Calculated properties

Compound	Symmetry	Case	Method	Remark	Result	measured
Sn2GePb5	No. 35	+3% (001) biaxial strain	HSE03	-	calculated band gap 0.00 eV	-
NiRu	No. 123	constrained to the NiPt lattice	LDA (VWN)	-	density of states within about 0.2 eV of the Fermi level 1.519 states/eV per atom; mean Fermi velocity 3.509 10⁵ m/s; largest spin moment on one atom 0.000 μB	-
ordered In0.25Al0.75P0.75As0.25	No. 156	constrained to the InAl3P3Sb lattice	LDA	-	calculated band gap 1.34 eV	-
MgPtCuGa	No. 216	-	revTPSS	-	density of states within about 0.2 eV of the Fermi level 0.297 states/eV per atom; mean Fermi velocity 10.75 10⁵ m/s	-
LiNbO3-type ZnSnO3	R3c	-	r2SCANh	-	calculated smallest direct gap 2.979 eV	band gap 3.4 eV
ordered Hg0.25Mg0.75Te	No. 38	-	CHGNet 0.3.0 (machine-learned potential)	without LO-TO splitting	top optical phonon 176 cm⁻¹	-
BaMgSe2	No. 160	-	GGA-PBEsol	doubtful	mean electron mass 0.64 electron masses	-
Ba2SrMn2O8	R-3m	-	HISS	-	mean electron mass 1.39 electron masses	-